Relaxed structures from a DFT study of Zr substituting for Hf at the (-111) twin boundary in monoclinic HfO2

They can include metastable forms and reference structures, such as a clean host or a free molecule. Learned potentials proposed many of the starting structures, and made any amorphous part.

A slab (Hf119O240Zr), relaxed in r2SCAN:
360
Lattice="10.2331 -6.5272 0 9.9524 6.5272 0 0 0 43.8" pbc="T T F"
O 8.71 -4.084 6.498
O 5.205 2.443 6.498
O 11.934 2.443 6.498
O 11.682 -3.236 6.943
O 8.178 3.292 6.943
O 14.906 3.292 6.943
O 3.472 0.109 7.052
O 10.201 0.109 7.052
O 16.929 0.109 7.052
Hf 6.958 -4.188 7.391
Hf 13.687 -4.188 7.391
O 7.106 -2.077 7.43
O 13.835 -2.077 7.43
Hf 10.182 2.339 7.391
O 10.33 4.45 7.43
O 9.994 -6.229 7.638
O 6.49 0.298 7.638
O 13.218 0.298 7.638
Hf 5.113 -1.292 7.659
Hf 11.842 -1.292 7.659
Hf 8.337 5.236 7.659
Hf 10.074 -4.173 7.917
Hf 1.69 -0.582 7.946
Hf 8.418 -0.582 7.946
Hf 15.147 -0.582 7.946
Hf 6.569 2.355 7.917
Hf 13.298 2.355 7.917
O 9.877 -2.025 8.444
O 16.605 -2.025 8.444
O 13.101 4.503 8.444
O 12.081 -5.128 8.647
O 8.576 1.399 8.647
O 15.305 1.399 8.648
O 8.148 -4.304 8.987
O 4.643 2.223 8.987
O 11.372 2.223 8.987
O 5.351 -1.565 9.62
O 12.08 -1.565 9.62
O 8.575 4.962 9.62
O 1.4 -0.853 10.001
O 8.128 -0.853 10.001
O 14.857 -0.853 10.001
O 10.334 -3.954 10.225
O 6.829 2.574 10.225
O 13.558 2.574 10.225
Hf 3.394 -1.779 10.546
Hf 10.122 -1.779 10.546
Hf 16.851 -1.779 10.546
O 3.571 0.266 10.695
O 10.299 0.266 10.695
O 17.027 0.266 10.695
Hf 11.854 -5.323 10.774
Hf 8.349 1.204 10.774
Hf 15.078 1.204 10.774
Hf 8.38 -4.697 10.975
Hf 4.875 1.83 10.975
Hf 11.604 1.83 10.975
O 6.431 -3.784 11.091
O 13.16 -3.784 11.091
O 9.655 2.743 11.091
Hf 6.632 -1.765 11.247
Hf 13.36 -1.765 11.247
Hf 9.856 4.762 11.247
O 9.887 -6.106 11.544
O 6.383 0.421 11.544
O 13.111 0.421 11.544
O 8.603 -2.665 11.753
O 15.331 -2.665 11.753
O 11.827 3.862 11.753
O 4.701 -1.901 12.114
O 11.43 -1.901 12.114
O 7.925 4.626 12.114
O 1.827 0.774 12.796
O 8.555 0.774 12.796
O 15.284 0.774 12.796
O 8.139 -4.955 13.171
O 4.635 1.572 13.171
O 11.363 1.572 13.171
O 6.866 -1.535 13.374
O 13.595 -1.535 13.374
O 10.09 4.992 13.374
Hf 10.129 -5.862 13.685
Hf 6.624 0.666 13.685
Hf 13.353 0.666 13.685
O 10.31 -3.83 13.811
O 6.805 2.697 13.811
O 13.534 2.697 13.811
Hf 8.37 -2.947 13.955
Hf 15.098 -2.947 13.955
Hf 11.594 3.58 13.955
Hf 4.889 -2.284 14.121
Hf 11.617 -2.284 14.121
Hf 8.112 4.243 14.121
O 2.935 -1.386 14.259
O 9.664 -1.386 14.259
O 16.392 -1.386 14.259
Hf 3.121 0.653 14.373
Hf 9.85 0.653 14.373
Hf 16.578 0.653 14.373
O 6.397 -3.683 14.691
O 13.125 -3.683 14.69
O 9.621 2.844 14.69
O 5.113 -0.274 14.895
O 11.842 -0.274 14.895
O 18.57 -0.274 14.895
O 1.183 0.576 15.274
O 7.911 0.576 15.274
O 14.64 0.576 15.274
O 8.568 -3.395 15.947
O 5.064 3.132 15.947
O 11.792 3.132 15.947
O 4.65 -2.587 16.303
O 11.378 -2.587 16.303
O 7.874 3.94 16.303
O 3.367 0.875 16.528
O 10.096 0.875 16.528
O 16.824 0.875 16.528
Hf 6.632 -3.468 16.854
Hf 13.36 -3.468 16.854
O 6.844 -1.432 16.876
O 13.572 -1.432 16.876
Hf 9.856 3.059 16.854
O 10.068 5.095 16.876
Hf 4.887 -0.565 17.069
Hf 11.616 -0.565 17.069
Hf 18.344 -0.565 17.069
Hf 1.397 0.116 17.262
Hf 8.125 0.116 17.262
Hf 14.854 0.116 17.262
O 9.66 -5.53 17.442
O 6.156 0.998 17.442
O 12.884 0.998 17.442
Hf 9.865 -3.483 17.513
Hf 6.361 3.044 17.513
Hf 13.089 3.044 17.512
O 2.913 -1.295 17.783
O 9.641 -1.295 17.783
O 16.37 -1.295 17.783
O 11.84 -4.382 18.086
O 8.335 2.145 18.086
O 15.064 2.145 18.086
O 7.906 -3.533 18.465
O 14.634 -3.533 18.465
O 11.13 2.995 18.465
O 5.134 -1.229 19.008
O 11.862 -1.229 19.008
O 8.358 5.298 19.008
O 1.186 -0.201 19.403
O 7.914 -0.201 19.403
O 14.643 -0.201 19.403
O 10.108 -3.274 19.644
O 6.603 3.253 19.644
O 13.332 3.253 19.644
Hf 3.1 -1.089 19.944
Hf 9.828 -1.089 19.944
Hf 16.557 -1.089 19.944
O 3.305 0.978 20.034
O 10.034 0.978 20.034
O 16.762 0.978 20.034
Hf 11.549 -4.688 20.227
Hf 8.044 1.839 20.227
Hf 14.773 1.839 20.227
Hf 8.248 -4.096 20.439
Hf 4.743 2.431 20.439
Hf 11.471 2.431 20.439
Hf 6.365 -1.134 20.603
Hf 13.093 -1.134 20.603
Hf 9.589 5.393 20.603
O 9.718 -5.588 20.757
O 6.214 0.939 20.757
O 12.942 0.939 20.757
O 6.294 -3.291 20.889
O 13.022 -3.291 20.889
O 9.517 3.236 20.889
O 8.393 -1.936 21.208
O 15.121 -1.936 21.207
O 11.617 4.591 21.207
O 4.419 -0.932 21.43
O 11.147 -0.932 21.43
O 17.876 -0.933 21.43
O 11.06 -3.906 22.236
O 7.555 2.621 22.236
O 14.283 2.622 22.236
O 8.174 -4.529 22.596
O 4.67 1.998 22.596
O 11.398 1.998 22.596
O 6.308 -1.442 22.823
O 13.037 -1.442 22.823
O 9.532 5.085 22.823
O 2.562 0.716 23.027
O 9.291 0.716 23.027
O 16.019 0.716 23.027
Hf 6.24 -3.651 23.078
Hf 12.968 -3.651 23.078
Hf 9.464 2.876 23.078
Hf 4.57 -0.092 23.288
Hf 11.298 -0.092 23.288
Hf 18.027 -0.092 23.288
Hf 1.359 -0.784 23.687
Hf 8.087 -0.784 23.687
Hf 14.816 -0.784 23.687
Hf 9.791 -3.693 23.803
O 3.279 -1.651 23.787
O 10.007 -1.651 23.787
O 16.736 -1.651 23.787
Hf 6.287 2.834 23.803
Hf 13.015 2.834 23.803
O 10.007 -5.854 24.136
O 6.502 0.673 24.136
O 13.231 0.673 24.136
O 7.806 -2.8 24.387
O 14.535 -2.8 24.387
O 11.03 3.727 24.388
O 11.754 -3.609 24.704
O 8.249 2.918 24.704
O 14.978 2.918 24.704
O 4.299 0.352 25.347
O 11.027 0.352 25.347
O 17.756 0.352 25.347
O 1.519 -0.478 25.73
O 8.248 -0.478 25.73
O 14.976 -0.478 25.73
O 9.558 -3.903 25.974
O 6.053 2.624 25.974
O 12.782 2.624 25.974
Hf 9.741 -6.091 26.257
Hf 6.237 0.437 26.256
Hf 12.965 0.437 26.257
O 6.078 -1.602 26.392
O 12.806 -1.602 26.392
O 9.302 4.926 26.392
Hf 8.026 -2.522 26.533
Hf 14.755 -2.522 26.533
Hf 11.251 4.006 26.534
Hf 11.512 -3.163 26.705
Hf 8.008 3.364 26.705
Hf 14.736 3.365 26.706
O 6.728 -4.051 26.87
O 13.457 -4.051 26.87
O 9.952 2.476 26.87
Hf 3.039 0.444 26.955
Hf 9.767 0.444 26.955
Hf 16.496 0.444 26.955
O 3.271 -1.747 27.276
O 10 -1.747 27.275
O 16.729 -1.747 27.275
O 11.28 -5.189 27.467
O 7.775 1.338 27.467
O 14.504 1.338 27.468
O 4.962 0.559 27.846
O 11.691 0.559 27.846
O 18.419 0.559 27.846
O 7.824 -2.084 28.527
O 14.553 -2.084 28.527
O 11.047 4.442 28.529
O 5.02 -2.895 28.899
O 11.749 -2.895 28.898
O 8.244 3.632 28.899
O 2.794 0.219 29.105
O 9.523 0.22 29.105
O 16.251 0.219 29.105
Hf 9.757 -1.976 29.425
Hf 16.486 -1.976 29.425
Hf 12.98 4.551 29.427
O 9.575 -4.009 29.559
O 6.07 2.518 29.559
O 12.798 2.518 29.56
Hf 11.52 -4.904 29.667
Hf 8.015 1.623 29.666
Hf 14.744 1.623 29.666
Hf 4.772 0.955 29.846
Hf 11.5 0.955 29.846
Hf 18.229 0.955 29.846
O 10.215 -6.459 29.96
O 6.711 0.068 29.959
O 13.44 0.068 29.96
Hf 6.531 -1.961 30.108
Hf 13.26 -1.961 30.108
Hf 9.755 4.567 30.111
O 6.772 -4.161 30.421
O 13.502 -4.162 30.421
O 9.996 2.365 30.422
O 4.541 -1.05 30.626
O 11.27 -1.05 30.625
O 17.999 -1.05 30.627
O 8.46 -1.839 31
O 15.189 -1.841 31
O 11.684 4.688 31.004
O 11.339 -4.541 31.68
O 7.834 1.985 31.68
O 14.562 1.987 31.68
O 8.509 -5.293 32.044
O 5.007 1.232 32.044
O 11.734 1.233 32.045
O 6.289 -2.21 32.249
O 13.017 -2.209 32.248
O 9.511 4.316 32.251
Hf 13.267 -4.395 32.548
Hf 9.762 2.133 32.549
Hf 16.491 2.133 32.548
O 2.837 0.114 32.718
O 9.566 0.114 32.718
O 16.293 0.115 32.713
Hf 4.783 -0.801 32.823
Hf 11.511 -0.801 32.822
Hf 18.24 -0.798 32.824
Hf 8.257 -1.427 33.022
Hf 14.985 -1.425 33.019
Hf 11.479 5.103 33.026
O 10.205 -2.366 33.092
O 6.702 4.162 33.096
O 13.43 4.161 33.095
Hf 6.527 2.118 33.249
Hf 13.255 2.118 33.248
Hf 10.031 -4.411 33.251
O 6.737 -0.058 33.571
O 13.465 -0.058 33.57
O 9.959 6.471 33.563
O 8.035 -3.482 33.796
O 14.765 -3.48 33.793
O 11.259 3.046 33.797
O 11.989 -4.189 34.174
O 8.481 2.336 34.175
O 15.21 2.335 34.175
O 4.555 -0.419 34.813
O 11.283 -0.426 34.813
O 17.997 -0.41 34.813
O 15.209 -1.231 35.15
O 8.484 -1.233 35.151
O 11.712 5.291 35.156
O 9.791 -4.643 35.352
O 6.28 1.867 35.351
O 13.008 1.868 35.35
Hf 15.055 -3.215 35.847
Hf 8.326 -3.212 35.852
Hf 6.478 -0.28 35.88
Hf 13.203 -0.279 35.88
Hf 11.552 3.309 35.851
Zr 9.696 6.247 35.911
Hf 11.752 -3.919 36.137
Hf 8.244 2.596 36.138
Hf 14.973 2.605 36.137
O 6.398 -2.335 36.163
O 13.13 -2.335 36.17
O 9.623 4.178 36.183
Hf 3.365 -0.293 36.407
Hf 10.09 -0.299 36.408
Hf 16.801 -0.295 36.4
O 3.514 1.814 36.351
O 10.239 1.807 36.352
O 16.968 1.815 36.365
O 6.602 4.003 36.742
O 13.336 3.997 36.747
O 10.106 -2.521 36.753
O 1.367 0.674 36.87
O 8.085 0.657 36.857
O 14.814 0.66 36.852
O 5.115 -0.189 37.3
O 11.843 -0.187 37.3
O 18.555 -0.198 37.313

A slab (Hf119O240Zr), relaxed in r2SCAN:
360
Lattice="10.2331 -6.5272 0 9.9524 6.5272 0 0 0 43.8" pbc="T T F"
O 8.713 -4.078 6.498
O 5.206 2.448 6.5
O 11.934 2.446 6.498
O 11.678 -3.239 6.943
O 8.181 3.29 6.941
O 14.905 3.296 6.941
O 16.951 0.114 7.046
O 3.473 0.111 7.051
O 10.197 0.111 7.051
Hf 6.962 -4.18 7.391
Hf 13.685 -4.192 7.391
O 7.106 -2.073 7.428
O 13.822 -2.077 7.42
Hf 10.181 2.339 7.39
O 10.332 4.453 7.428
O 9.997 -6.227 7.64
O 6.488 0.3 7.639
O 13.201 0.304 7.645
Hf 5.112 -1.29 7.659
Hf 11.835 -1.292 7.661
Hf 8.344 5.235 7.66
Hf 10.075 -4.172 7.919
Hf 1.69 -0.58 7.947
Hf 8.417 -0.579 7.947
Zr 15.151 -0.58 7.921
Hf 6.571 2.356 7.918
Hf 13.296 2.359 7.918
O 9.876 -2.022 8.444
O 16.615 -2.027 8.443
O 13.101 4.505 8.444
O 12.083 -5.127 8.65
O 8.575 1.401 8.649
O 15.304 1.405 8.64
O 8.147 -4.299 8.988
O 4.642 2.228 8.988
O 11.368 2.231 8.988
O 5.352 -1.566 9.62
O 12.079 -1.569 9.621
O 8.578 4.963 9.622
O 1.4 -0.852 10.002
O 8.128 -0.852 10.002
O 14.86 -0.853 10.007
O 10.334 -3.953 10.225
O 6.829 2.573 10.225
O 13.558 2.573 10.223
Hf 3.394 -1.779 10.547
Hf 10.123 -1.779 10.547
Hf 16.85 -1.778 10.545
O 3.571 0.266 10.694
O 10.299 0.267 10.692
O 17.03 0.267 10.69
Hf 11.855 -5.323 10.775
Hf 8.349 1.205 10.775
Hf 15.078 1.201 10.771
Hf 8.38 -4.697 10.975
Hf 4.876 1.83 10.975
Hf 11.604 1.83 10.974
O 6.431 -3.785 11.089
O 13.16 -3.784 11.093
O 9.655 2.743 11.094
Hf 6.632 -1.766 11.247
Hf 13.362 -1.764 11.246
Hf 9.856 4.763 11.248
O 9.888 -6.106 11.545
O 6.383 0.421 11.545
O 13.111 0.421 11.543
O 8.603 -2.665 11.754
O 15.333 -2.667 11.754
O 11.828 3.862 11.753
O 4.702 -1.901 12.114
O 11.43 -1.899 12.115
O 7.925 4.629 12.114
O 1.828 0.773 12.796
O 8.556 0.773 12.796
O 15.285 0.775 12.794
O 8.139 -4.955 13.17
O 4.635 1.571 13.171
O 11.364 1.572 13.17
O 6.867 -1.535 13.374
O 13.596 -1.535 13.374
O 10.091 4.992 13.375
Hf 10.129 -5.861 13.686
Hf 6.625 0.665 13.686
Hf 13.353 0.666 13.684
O 10.31 -3.83 13.81
O 6.806 2.697 13.81
O 13.534 2.697 13.811
Hf 8.37 -2.947 13.956
Hf 15.099 -2.947 13.955
Hf 11.594 3.58 13.955
Hf 4.889 -2.284 14.122
Hf 11.618 -2.284 14.121
Hf 8.113 4.243 14.121
O 2.936 -1.386 14.259
O 9.664 -1.386 14.259
O 16.393 -1.386 14.258
Hf 3.122 0.652 14.373
Hf 9.85 0.652 14.373
Hf 16.578 0.653 14.372
O 6.397 -3.684 14.69
O 13.126 -3.683 14.69
O 9.621 2.844 14.69
O 5.114 -0.274 14.896
O 11.843 -0.274 14.895
O 18.57 -0.274 14.895
O 1.184 0.576 15.274
O 7.912 0.576 15.274
O 14.641 0.576 15.273
O 8.569 -3.396 15.947
O 5.064 3.131 15.947
O 11.792 3.132 15.947
O 4.65 -2.587 16.303
O 11.379 -2.587 16.303
O 7.874 3.94 16.302
O 3.368 0.875 16.528
O 10.096 0.875 16.527
O 16.824 0.875 16.527
Hf 6.632 -3.469 16.854
Hf 13.361 -3.469 16.854
O 6.844 -1.432 16.876
O 13.573 -1.432 16.875
Hf 9.856 3.059 16.854
O 10.068 5.095 16.876
Hf 4.888 -0.565 17.069
Hf 11.616 -0.565 17.068
Hf 18.344 -0.565 17.069
Hf 1.397 0.116 17.262
Hf 8.126 0.116 17.262
Hf 14.854 0.116 17.261
O 9.661 -5.53 17.442
O 6.156 0.998 17.442
O 12.885 0.997 17.441
Hf 9.866 -3.483 17.513
Hf 6.361 3.044 17.512
Hf 13.09 3.044 17.513
O 2.913 -1.295 17.783
O 9.642 -1.295 17.782
O 16.37 -1.295 17.782
O 11.84 -4.382 18.085
O 8.335 2.146 18.085
O 15.064 2.145 18.085
O 7.907 -3.533 18.465
O 14.635 -3.532 18.465
O 11.13 2.994 18.465
O 5.134 -1.23 19.007
O 11.863 -1.229 19.007
O 8.358 5.298 19.007
O 1.186 -0.201 19.403
O 7.914 -0.201 19.403
O 14.643 -0.201 19.403
O 10.108 -3.274 19.644
O 6.604 3.253 19.644
O 13.332 3.253 19.644
Hf 3.1 -1.089 19.944
Hf 9.829 -1.089 19.944
Hf 16.557 -1.089 19.944
O 3.305 0.978 20.034
O 10.034 0.978 20.034
O 16.762 0.978 20.034
Hf 11.549 -4.688 20.227
Hf 8.045 1.839 20.227
Hf 14.773 1.839 20.227
Hf 8.248 -4.096 20.439
Hf 4.743 2.431 20.439
Hf 11.472 2.431 20.439
Hf 6.365 -1.134 20.603
Hf 13.094 -1.134 20.603
Hf 9.589 5.393 20.603
O 9.719 -5.588 20.756
O 6.214 0.939 20.756
O 12.943 0.939 20.756
O 6.294 -3.291 20.889
O 13.022 -3.291 20.889
O 9.518 3.236 20.889
O 8.393 -1.936 21.207
O 15.121 -1.936 21.207
O 11.617 4.591 21.207
O 4.419 -0.932 21.43
O 11.148 -0.932 21.43
O 17.876 -0.932 21.43
O 11.06 -3.906 22.236
O 7.555 2.621 22.236
O 14.284 2.621 22.236
O 8.175 -4.529 22.596
O 4.67 1.998 22.596
O 11.399 1.998 22.596
O 6.309 -1.442 22.823
O 13.037 -1.442 22.823
O 9.532 5.085 22.822
O 2.563 0.716 23.027
O 9.291 0.716 23.027
O 16.02 0.716 23.027
Hf 6.24 -3.651 23.078
Hf 12.969 -3.651 23.078
Hf 9.464 2.876 23.078
Hf 4.57 -0.092 23.288
Hf 11.298 -0.092 23.288
Hf 18.027 -0.092 23.288
Hf 1.359 -0.784 23.687
Hf 8.087 -0.784 23.687
Hf 14.816 -0.784 23.687
Hf 9.791 -3.693 23.803
O 3.279 -1.652 23.786
O 10.007 -1.652 23.786
O 16.736 -1.652 23.786
Hf 6.287 2.834 23.803
Hf 13.015 2.834 23.803
O 10.007 -5.854 24.136
O 6.502 0.673 24.136
O 13.231 0.673 24.136
O 7.807 -2.8 24.387
O 14.535 -2.8 24.387
O 11.03 3.727 24.387
O 11.754 -3.609 24.704
O 8.249 2.919 24.704
O 14.978 2.919 24.704
O 4.299 0.351 25.347
O 11.027 0.351 25.347
O 17.756 0.351 25.347
O 1.52 -0.478 25.73
O 8.248 -0.478 25.73
O 14.976 -0.478 25.73
O 9.558 -3.903 25.974
O 6.053 2.624 25.974
O 12.782 2.624 25.974
Hf 9.742 -6.091 26.257
Hf 6.237 0.436 26.257
Hf 12.965 0.436 26.257
O 6.078 -1.602 26.392
O 12.807 -1.602 26.392
O 9.302 4.925 26.392
Hf 8.027 -2.522 26.533
Hf 14.755 -2.522 26.534
Hf 11.251 4.005 26.534
Hf 11.513 -3.163 26.705
Hf 8.008 3.364 26.705
Hf 14.737 3.364 26.705
O 6.729 -4.051 26.87
O 13.457 -4.051 26.87
O 9.952 2.476 26.87
Hf 3.039 0.444 26.955
Hf 9.767 0.444 26.955
Hf 16.496 0.444 26.955
O 3.272 -1.747 27.275
O 10 -1.747 27.275
O 16.729 -1.747 27.275
O 11.28 -5.19 27.468
O 7.775 1.338 27.468
O 14.504 1.338 27.468
O 4.962 0.558 27.846
O 11.691 0.558 27.846
O 18.419 0.559 27.846
O 7.824 -2.085 28.528
O 14.552 -2.084 28.528
O 11.048 4.443 28.528
O 5.02 -2.895 28.899
O 11.749 -2.895 28.899
O 8.244 3.632 28.899
O 2.794 0.219 29.105
O 9.523 0.219 29.105
O 16.251 0.219 29.105
Hf 9.757 -1.976 29.426
Hf 16.485 -1.976 29.426
Hf 12.981 4.551 29.426
O 9.575 -4.009 29.559
O 6.07 2.518 29.559
O 12.799 2.518 29.559
Hf 11.52 -4.904 29.667
Hf 8.015 1.623 29.667
Hf 14.744 1.623 29.667
Hf 4.772 0.955 29.846
Hf 11.5 0.955 29.846
Hf 18.229 0.955 29.846
O 10.216 -6.459 29.961
O 6.711 0.068 29.96
O 13.44 0.068 29.961
Hf 6.532 -1.961 30.109
Hf 13.26 -1.961 30.109
Hf 9.755 4.566 30.109
O 6.773 -4.162 30.422
O 13.501 -4.162 30.422
O 9.997 2.365 30.422
O 4.541 -1.05 30.626
O 11.27 -1.05 30.626
O 17.998 -1.05 30.626
O 8.461 -1.841 31.001
O 15.189 -1.841 31.001
O 11.684 4.686 31.001
O 11.338 -4.54 31.68
O 7.833 1.987 31.68
O 14.562 1.987 31.68
O 8.511 -5.295 32.044
O 5.006 1.233 32.044
O 11.735 1.233 32.044
O 6.288 -2.209 32.25
O 13.017 -2.209 32.25
O 9.512 4.319 32.25
Hf 13.266 -4.394 32.548
Hf 9.762 2.133 32.548
Hf 16.49 2.133 32.548
O 2.836 0.115 32.715
O 9.565 0.115 32.715
O 16.293 0.115 32.715
Hf 4.782 -0.8 32.823
Hf 11.511 -0.8 32.823
Hf 18.239 -0.8 32.823
Hf 8.256 -1.425 33.023
Hf 14.985 -1.425 33.023
Hf 11.48 5.102 33.023
O 10.206 -2.365 33.096
O 6.701 4.162 33.096
O 13.43 4.162 33.096
Hf 10.03 -4.409 33.25
Hf 6.526 2.118 33.249
Hf 13.254 2.118 33.249
O 6.736 -0.057 33.572
O 13.465 -0.057 33.572
O 9.96 6.47 33.572
O 8.035 -3.481 33.795
O 14.763 -3.481 33.795
O 11.259 3.046 33.795
O 11.986 -4.191 34.175
O 8.481 2.336 34.175
O 15.21 2.336 34.175
O 4.552 -0.414 34.812
O 11.281 -0.414 34.812
O 18.009 -0.414 34.812
O 8.483 -1.231 35.151
O 15.212 -1.231 35.151
O 11.707 5.296 35.151
O 9.784 -4.656 35.351
O 6.279 1.871 35.351
O 13.008 1.871 35.351
Hf 8.325 -3.213 35.85
Hf 15.054 -3.213 35.85
Hf 6.477 -0.277 35.881
Hf 13.205 -0.277 35.881
Hf 11.549 3.314 35.85
Hf 9.701 6.25 35.881
Hf 11.749 -3.923 36.137
Hf 8.244 2.605 36.137
Hf 14.973 2.605 36.137
O 6.398 -2.333 36.163
O 13.127 -2.333 36.163
O 9.622 4.194 36.163
Hf 3.361 -0.293 36.406
Hf 10.089 -0.293 36.406
Hf 16.818 -0.293 36.406
O 3.509 1.818 36.361
O 10.237 1.818 36.361
O 16.966 1.818 36.361
O 10.108 -2.524 36.745
O 6.604 4.003 36.745
O 13.332 4.003 36.745
O 1.356 0.662 36.854
O 8.085 0.662 36.854
O 14.813 0.662 36.854
O 5.113 -0.187 37.299
O 11.841 -0.187 37.299
O 18.569 -0.187 37.299
